Computed values

TiNb2Al9 (#164)
functional: DFT-HSE06
remark: doubtful: it includes the strain energy of another functional's geometry
mixing energy relative to TiAl3 and NbAl3 in the Pm-3m structure: -5.237 meV atom⁻¹